crystal, system, theory, remark, result
"clean, unfunctionalized surface of amorphous Al2O3", "reaction [C6H6N]* + Ru(tmm)(CO)3 → [C6H6N]Ru(tmm)(CO)2* + CO (Ru(tmm)(CO)3 = tricarbonyl(trimethylenemethane)ruthenium) at a full inhibitor layer of aniline (bound by aniline → C6H6N* + H*; 2.7 per nm²), less one molecule per cell,, surface cell area 1.11 nm²", rev-vdW-DF2//r2SCAN+rVV10, not checked against measurements; one patch of a glass that a learned potential made, reaction energy from the separated reactants to the adsorbed products 1.04 eV; reaction energy from the separated reactants to the separated products 1.40 eV
amorphous Si3N4 with 4.3 NH2 and 4.3 NH per nm², "reaction Si(NCO)4 → SiC4N4O4* (in which the surface's Si-N bond parts), 1.16 nm² cell", rev-vdW-DF2//r2SCAN+rVV10, not checked against measurements; its edge-sharing tetrahedra may be unusually reactive; one patch of a glass that a learned potential made; the reference surface relaxed to a lower form; the slab has a lower form; the surface rearranged as it relaxed, reaction energy from the separated reactants to the adsorbed products -1.71 eV
Ru(0001) (clean surface), "reaction Ru(tmm)(CO)3 → C7H5O3Ru* + H* (by C-H scission; Ru(tmm)(CO)3 = tricarbonyl(trimethylenemethane)ruthenium) at a full inhibitor layer of imidazole (bound by imidazole → C3H3N2* + ½ H2; 4.4 per nm²), surface cell area 1.57 nm²", r2SCAN+rVV10, "not checked against measurements; the inhibitors move aside, over an unknown barrier", reaction energy from the separated reactants to the adsorbed products -0.16 eV
amorphous HfO2 film surface with an areal OH density of 6.7/nm², "reaction [C6H6N]* + Hf(NO3)4 → NO3* + [C6H6N]Hf(NO3)3 at a full inhibitor layer of aniline (bound by aniline + OH* → C6H6N* + H2O; 4.2 per nm²), less one molecule per cell,, surface cell area 1.19 nm²", r2SCAN+rVV10, not checked against measurements; one patch of a glass that a learned potential made, reaction energy from the separated reactants to the separated products 0.20 eV
"AlN(0001), with NH2 on three in four of the top Al atoms and NH3 on the rest, carrying the product of Ru(PhEt)(Et-chd) → Ru(PhEt)* + Et-chd", "reaction Ru(PhEt)* + H2 → RuH(PhEt·H)*, surface cell area 1.00 nm²", r2SCAN+rVV10, not checked against measurements; a structure isn't fully relaxed; the path runs on past a lower product; the polar slab has an unscreened field; the precursor's own reaction is doubtful, reaction energy from the separated reactants to the adsorbed products -0.43 eV
"methylated amorphous SiO2 (a model of SiOCH), with 2.8 Si-CH3 and 1.4 OH per nm², carrying the product of O-H* + Mo(PhEt)2 → O-Mo(PhEt)(PhEt·H)*", "reaction Mo(PhEt)(PhEt·H)* + H2 → MoH(PhEt)* + PhEt·H2, surface cell area 1.45 nm²", optB88-vdW//r2SCAN+rVV10, not checked against measurements; one patch of a glass that a learned potential made; the precursor's own reaction is doubtful; the slab may have a lower form, reaction energy from the separated reactants to the adsorbed products 0.60 eV; reaction energy from the separated reactants to the separated products 1.22 eV; desorption energy of the gaseous by-product 0.63 eV
"model native oxide of Mo: a-MoO3, 4.1 OH nm⁻²", "reaction Hf(MeCp)2Me2 → Hf(MeCp)2Me* + Me* (Hf(MeCp)2Me2 = dimethylbis(methylcyclopentadienyl)hafnium), surface cell area 1.46 nm²", ωB97M-V//r2SCAN+rVV10, not checked against measurements; one patch of a glass that a learned potential made, reaction energy from the separated reactants to the adsorbed products -1.82 eV
wurtzite ZnO(0001) surface hydroxylated with 5.6 OH/nm² at bridging sites, "reaction Hf(NMe2)4 → Hf(NMe2)3* + NMe2* (Hf(NMe2)4 = tetrakis(dimethylamido)hafnium) at a full inhibitor layer of (dimethylamino)trimethylsilane (bound by SiMe3(NMe2) + H* → SiC3H9* + C2H7N; 2.8 per nm²), surface cell area 1.44 nm²", rev-vdW-DF2//r2SCAN+rVV10, not checked against measurements; in the adsorbed product the ligand only bridges to the surface; the polar slab has an unscreened field, reaction energy from the separated reactants to the adsorbed products 1.35 eV
pristine TiN(100), "reaction GaMe3 → GaMe2* + Me* (GaMe3 = trimethylgallium) at a full inhibitor layer of aniline (bound by aniline → C6H6N* + ½ H2; 4.5 per nm²), surface cell area 1.78 nm²", r2SCAN+rVV10, not checked against measurements, reaction energy from the separated reactants to the adsorbed products 1.08 eV
bare Cu(111), "reaction HfCl4 → HfCl4* (between the inhibitors) at a full inhibitor layer of phenylphosphonic acid (bound by PhPO3H2 → PC6H6O3* + ½ H2; 4.7 per nm²), less one molecule per cell,, 1.48 nm² cell", rev-vdW-DF2//r2SCAN+rVV10, "not checked against measurements; the inhibitors move aside, over an unknown barrier", reaction energy from the separated reactants to the adsorbed products -1.71 eV
Mo(110) (clean surface), "reaction MoF6 → MoF5* + F* at a full inhibitor layer of pyridine (bound by pyridine → C5H4N* + ½ H2; 4.6 per nm²), surface cell area 1.54 nm²", optB88-vdW//r2SCAN+rVV10, not checked against measurements, reaction energy from the separated reactants to the adsorbed products -1.05 eV
(110) face of silicon in which every outermost atom carries one hydrogen atom, "reaction Ru(dmbd)(CO)3 → Ru(dmbd)(CO)2* + CO (Ru(dmbd)(CO)3 = tricarbonyl(2,3-dimethylbutadiene)ruthenium), surface cell area 1.25 nm²", ωB97M-V//r2SCAN+rVV10, not checked against measurements, reaction energy from the separated reactants to the adsorbed products 0.38 eV; reaction energy from the separated reactants to the separated products 0.55 eV; desorption energy of the gaseous by-product 0.16 eV
W(110) (clean surface), "reaction MoCl5 → MoCl5* (between the inhibitors) at a full inhibitor layer of CF3C2H4SH (bound by CF3C2H4SH → C3H4SF3* + ½ H2; 6.1 per nm²), less one molecule per cell,, surface cell area 1.48 nm²", rev-vdW-DF2//r2SCAN+rVV10, "not checked against measurements; the inhibitors move aside, over an unknown barrier; the reference layer relaxed to a lower form", reaction energy from the separated reactants to the adsorbed products -2.57 eV
adsorbate-free (010) face of NiSi (Miller indices referred to the Pnma cell with b shortest), "reaction Ru(dmbd)(CO)3 → Ru(dmbd)(CO)2* + CO* (Ru(dmbd)(CO)3 = tricarbonyl(2,3-dimethylbutadiene)ruthenium), surface cell area 1.13 nm²", RPBE//r2SCAN+rVV10, not checked against measurements; the slab has a lower form, reaction energy from the separated reactants to the adsorbed products -0.20 eV
"amorphous WO3 with 4.1 OH per nm² (a model of tungsten's native oxide), carrying the product of Ru(PhEt)(Et-chd) → Ru(PhEt)* + Et-chd", "reaction Ru(PhEt)* + H2 → Ru(H2)* + PhEt, 1.46 nm² cell", rev-vdW-DF2//r2SCAN+rVV10, not checked against measurements; its electronic state is in doubt; one patch of a glass that a learned potential made; the precursor's own reaction is doubtful, reaction energy from the separated reactants to the separated products 2.17 eV
"amorphous TiO2 with 4.1 OH per nm², carrying the product of Mo(C6H6)2 → Mo(C6H6)* + C6H6", "reaction Mo(C6H6)* + H2 → MoH(C6H6·H)*, 1.46 nm² cell", r2SCAN+rVV10, not checked against measurements; one patch of a glass that a learned potential made; the precursor's own reaction is doubtful; the product is barely a minimum; the reference surface relaxed to a lower form, reaction energy from the separated reactants to the adsorbed products 0.22 eV
"hydroxylated monoclinic ZrO2(-111), with 4.5 bridging OH per nm², carrying the product of O-H* + Ru(EtCp)(NC4H4) → O-Ru(EtCp)* + pyrrole", "reaction Ru(EtCp)* + H2 → RuH* + EtCpH, surface cell area 1.33 nm²", HSE06-D3(BJ)//r2SCAN+rVV10, not checked against measurements; the precursor's own reaction is doubtful, reaction energy from the separated reactants to the separated products 3.08 eV
Ir(111) (clean surface), "reaction [C4H9S]* + MoO2Cl2 → Cl* + [C4H9S]MoO2Cl at a full inhibitor layer of butanethiol (bound by BuSH → C4H9S* + ½ H2; 5.7 per nm²), surface cell area 1.59 nm²", rev-vdW-DF2//r2SCAN+rVV10, not checked against measurements, reaction energy from the separated reactants to the separated products 2.32 eV
"disordered RuO2 layer on Ru(0001), with 3.8 OH per nm² (a model of ruthenium's native oxide)", "reaction O-H* + Zr(NMe2)4 → O-Zr(NMe2)3* + HNMe2 (Zr(NMe2)4 = tetrakis(dimethylamido)zirconium), 1.57 nm² cell", optB88-vdW//r2SCAN+rVV10, not checked against measurements; its electronic state is in doubt; one patch of a glass that a learned potential made, "reaction energy from the separated reactants to the adsorbed products -3.74 eV; reaction energy from the separated reactants to the separated products -2.35 eV; reaction energy between isolated reactants and isolated products, surface annealed -2.43 eV; desorption energy of the gaseous by-product 1.38 eV"
Pt(111) (clean surface), "reaction Ru(tmm)(CO)3 → Ru(tmm)(CO)3* (between the inhibitors; Ru(tmm)(CO)3 = tricarbonyl(trimethylenemethane)ruthenium) at a full inhibitor layer of pyridine (bound by pyridine → C5H4N* + ½ H2; 4.2 per nm²), less one molecule per cell,, surface cell area 1.67 nm²", rev-vdW-DF2//r2SCAN+rVV10, "not checked against measurements; the inhibitors move aside, over an unknown barrier", reaction energy from the separated reactants to the adsorbed products -1.46 eV